First-principles data

Mg2Pd3Sn3 (10-11) (space group P63/mcm, #193), 10.9 Å film / BEEF-vdW / density of states within about 0.2 eV of the Fermi level 0.396 states/eV per atom
ZrCuGa (110) (space group F-43m, #216), 8.4 Å film / LDA / density of states within about 0.2 eV of the Fermi level 0.668 states/eV per atom
AgCu2Al (100) (space group Pmmn, #59), 12.9 Å film / PBEsol+D3(BJ) / density of states within about 0.2 eV of the Fermi level 0.391 states/eV per atom
SrRuZnP (100) (space group P4/nmm, #129), 11.8 Å film / r²SCAN / density of states within about 0.2 eV of the Fermi level 0.414 states/eV per atom
RhCo2 (100) (space group P4/nmm, #129), 3.9 Å film / HSE / density of states within about 0.2 eV of the Fermi level 0.403 states/eV per atom / spin polarisation near the Fermi level -28.13 % / largest spin moment on one atom 2.329 μB
ZrWSi, slab cut parallel to the (001) plane, about 8 Å thick (on the ordered crystal's own axes), with Ta for the outermost Zr / HSE / density of states within about 0.2 eV of the Fermi level 0.426 states/eV per atom
IrB (001) (space group Pnma, #62), 8.1 Å film / GGA-PBEsol / density of states within about 0.2 eV of the Fermi level 0.370 states/eV per atom
FeCo4 (space group R-3m, #166) / PBEsol+SOC / density of states within about 0.2 eV of the Fermi level 1.157 states/eV per atom / largest spin moment on one atom 2.607 μB / largest orbital moment on one atom, in size 0.068 μB
Nb2CrRu (110) (space group P4/mmm, #123), 8.7 Å film / WC / density of states within about 0.2 eV of the Fermi level 1.171 states/eV per atom
body-centered cubic Ta (001), 11.5 Å film / r²SCAN / density of states within about 0.2 eV of the Fermi level 0.918 states/eV per atom
YAgSn (10-10) (space group P63mc, #186), 16.2 Å film / r2SCAN-L / density of states within about 0.2 eV of the Fermi level 0.387 states/eV per atom
Mg4TiPt5 (space group P4/mmm, #123) / r2SCAN-L / density of states within about 0.2 eV of the Fermi level 0.448 states/eV per atom